Computed values

Calculations on HgAsO₃ (P3̄1m, #162) with PBE yield a density ρ of 6.54 g/cm3, a decomposition energy ΔE_d (compound minus competing phases) of -25 meV/atom and an atomisation energy per atom of 3.43 eV atom⁻¹.
With r²SCAN+rVV10, we obtain for RbY2AsS2 (P-3m1) a density ρ of 4.24 g/cm3, a decomposition energy ΔE_d (compound minus competing phases) of 7 meV/atom and an atomisation energy per atom of 5.18 eV atom⁻¹.
Calculations on KRe₂P₂ (I4/mmm, #139) with r2SCAN yield a density ρ of 7.63 g/cm3, a decomposition energy ΔE_d (compound minus competing phases) of 82 meV/atom, an atomisation energy per atom of 4.87 eV atom⁻¹ and a N(E_F) of 0.75 per eV per atom.
With r²SCAN+rVV10, we obtain for LuWN₃ (C2/c, #15) a density ρ of 9.60 g/cm3, a decomposition energy ΔE_d (compound minus competing phases) of 25 meV/atom and an atomisation energy per atom of 6.68 eV atom⁻¹.
Calculations on Rb₂TaSbO₆ (C2/m, #12) with r2SCAN yield a density ρ of 5.69 g/cm3, a decomposition energy ΔE_d (compound minus competing phases) of 1 meV/atom and an atomisation energy per atom of 5.20 eV atom⁻¹.
Calculations on Cu₅HgS₄ (C2, #5) with r2SCAN yield a density ρ of 6.20 g/cm3, a decomposition energy ΔE_d (compound minus competing phases) of 32 meV/atom, an atomisation energy per atom of 3.40 eV atom⁻¹ and a N(E_F) of 0.33 per eV per atom.
With r2SCAN, we obtain for CaPt(CN)₂ (C2/m, #12) a density ρ of 4.64 g/cm3, a decomposition energy ΔE_d (compound minus competing phases) of 230 meV/atom and an atomisation energy per atom of 5.88 eV atom⁻¹.
Calculations on K₂Pb₂TeSe₂ (C2/c, #15) with PBEsol yield a density ρ of 5.04 g/cm3.
With PBE, we obtain for Ar₂NaSbF₆ (Fm3̄m, #225) a density ρ of 2.99 g/cm3, a decomposition energy ΔE_d (compound minus competing phases) of 61 meV/atom and an atomisation energy per atom of 3.01 eV atom⁻¹.
Calculations on copper monoxide (I4/mmm, #139) (treated as non-magnetic) with PBE yield a density ρ of 5.56 g/cm3, an atomisation energy per atom of 3.73 eV atom⁻¹ and a N(E_F) of 0.66 per eV per atom. Measurements on CuO (C2/c) find a cohesive energy of 744.8 kJ/mol (standard enthalpy of atomisation at 298 K). Measurements on CuO (tenorite, C2/c) find a density of 6.5 g/cm³ (mineral specific gravity).
Calculations on HgNi3O6 (C2/m) with r2SCAN yield a density ρ of 6.42 g/cm3, a decomposition energy ΔE_d (compound minus competing phases) of 2 meV/atom, an atomisation energy per atom of 4.03 eV atom⁻¹ and a N(E_F) of 0.34 per eV per atom.
Calculations on ZnAc₂O₂Br₄ (P4̄m2, #115) with r2SCAN yield a density ρ of 6.04 g/cm3, a decomposition energy ΔE_d (compound minus competing phases) of 33 meV/atom and an atomisation energy per atom of 4.69 eV atom⁻¹.
Calculations on potassium tetraperoxoniobate(V) (I4̄2m, #121) with r2SCAN yield a density ρ of 3.12 g/cm3, a decomposition energy ΔE_d (compound minus competing phases) of 95 meV/atom and an atomisation energy per atom of 4.18 eV atom⁻¹.
Calculations on BaCO3 (Pmmn) with r2SCAN yield a density ρ of 4.93 g/cm3, a decomposition energy ΔE_d (compound minus competing phases) of 47 meV/atom and an atomisation energy per atom of 6.04 eV atom⁻¹. Experiment gives BaCO3 (witherite, Pnma) a density of 4.29 g/cm³ (specific gravity).
Calculations on CaCu₂S₂ (P3̄m1, #164) with r2SCAN yield a density ρ of 4.49 g/cm3, a decomposition energy ΔE_d (compound minus competing phases) of 17 meV/atom and an atomisation energy per atom of 4.26 eV atom⁻¹.
With r²SCAN+rVV10, we obtain for In₂TeSe₂ (P6₁, #169) a density ρ of 5.40 g/cm3, a decomposition energy ΔE_d (compound minus competing phases) of 27 meV/atom and an atomisation energy per atom of 3.20 eV atom⁻¹.